Computed values

polar o-phase (Pca21) ZrO2 (111) film with 5 layers of metal ions and vacuum on both sides, bulk P along [001], H2O surface density of 5 per 46 Å² on each of the two faces
functional: r2SCAN+rVV10
remark: not checked against measurements
mean cation Bader charge in cation layer 1 (counted from the polarization's positive face): 2.68 e
mean cation Bader charge in cation layer 2 (counted from the polarization's positive face): 2.68 e
mean cation Bader charge in cation layer 3 (counted from the polarization's positive face): 2.68 e
mean cation Bader charge in cation layer 4 (counted from the polarization's positive face): 2.68 e
mean cation Bader charge in cation layer 5 (counted from the polarization's positive face): 2.69 e

nonpolar o-phase (Pbcn) HfO2 (101) film with 7 layers of metal ions and vacuum on both sides, Miller indices referred to a 4.9 × 5.7 × 5.2 Å cell, clean surface
functional: r2SCAN+rVV10
remark: not checked against measurements
mean cation Bader charge in cation layer 1 (counted from the face with the higher vacuum level): 2.61 e
mean cation Bader charge in cation layer 2 (counted from the face with the higher vacuum level): 2.64 e
mean cation Bader charge in cation layer 3 (counted from the face with the higher vacuum level): 2.65 e
mean cation Bader charge in cation layer 4 (counted from the face with the higher vacuum level): 2.66 e
mean cation Bader charge in cation layer 5 (counted from the face with the higher vacuum level): 2.66 e
mean cation Bader charge in cation layer 6 (counted from the face with the higher vacuum level): 2.65 e